DFT-r2SCAN gives VIn₂Cd₄Li₅S₁₂ (space group P4̄) a theoretical density of 3.46 g/cc and an E_coh per atom of 3.41 eV per atom.
r2SCAN+U predicts that VLa₂O₅ (space group P2₁/m) has a theoretical density of 5.50 g/cc and an energy above the lowest-energy combination of other phases of -10 meV per atom.
r2SCAN+rVV10 predicts that Cd₂PF (space group I4₁/amd) has a theoretical density of 6.42 g/cc, an energy above the lowest-energy combination of other phases of 84 meV per atom and an E_coh per atom of 2.71 eV per atom.
r2SCAN+rVV10 predicts that Bi₂Ag₄Mg (space group P3̄) has a theoretical density of 9.04 g/cc, an energy above the lowest-energy combination of other phases of 55 meV per atom, an E_coh per atom of 2.82 eV per atom and a density of states at the Fermi level of 0.29 per eV per atom.
DFT-r2SCAN gives LaRhB (space group P213) a theoretical density of 7.84 g/cc, an energy above the lowest-energy combination of other phases of 197 meV per atom, an E_coh per atom of 5.74 eV per atom and a density of states at the Fermi level of 0.85 per eV per atom.
DFT-r2SCAN gives NaV6O15 (space group Cm) a theoretical density of 3.61 g/cc, an energy above the lowest-energy combination of other phases of 3 meV per atom, an E_coh per atom of 5.77 eV per atom and a density of states at the Fermi level of 0.10 per eV per atom.
DFT-r2SCAN gives Nb4MnC2 (space group Cmcm) a theoretical density of 7.80 g/cc, an energy above the lowest-energy combination of other phases of 90 meV per atom, an E_coh per atom of 6.73 eV per atom and a density of states at the Fermi level of 0.46 per eV per atom.
r2SCAN+rVV10 gives Cd₃Pr₂Sb₄ (space group Cm) (no spin) a theoretical density of 6.64 g/cc and a density of states at the Fermi level of 0.088 per eV per atom.